Computed values

- amorphous SiO2 film surface with an areal OH density of 4.1/nm², reaction O-H* + HfCp(NMe2)3 → O-Hf(C5H5)(NMe2)2* + HNMe2 (HfCp(NMe2)3 = (cyclopentadienyl)tris(dimethylamido)hafnium) at a full inhibitor layer of butyl(dimethylamino)dimethylsilane (bound by SiMe2(nBu)(NMe2) + H* → SiC6H15* + C2H7N; 2.1 per nm²), supercell area 1.45 nm², p_gas = 10 Pa: transition-state theory on r²SCAN+rVV10 (remark: not checked against measurements; a spectator ligand has slipped on or left its metal; an unconfirmed saddle; one patch of a glass that a learned potential made; the slab has a lower form; with estimated vibrations) log10 of the reverse rate constant in s⁻¹ (250 °C) 11.9
- clean Ru(0001) surface, reaction TiCl4 → TiCl4* (between the inhibitors) at a full inhibitor layer of butanethiol (bound by BuSH → C4H9S* + ½ H2; 5.7 per nm²), less one molecule per cell,, supercell area 1.57 nm², p_gas = 10 Pa: transition-state theory on r²SCAN+rVV10 (remark: not checked against measurements; each molecule is taken to wait as the bound ion; from a constrained structure, not a true saddle; the inhibitors move aside, over an unknown barrier; the top may be a constrained point on the way into the layer; with estimated vibrations) log10 of the reverse rate constant in s⁻¹ (250 °C) -5.2, log10 of the reaction probability per collision (250 °C) -2.5